rVV10 predicts that Li2HfCl6 in R-3, no. 148 (remark: without LO-TO splitting) has a highest zone-center phonon of 318 cm-1.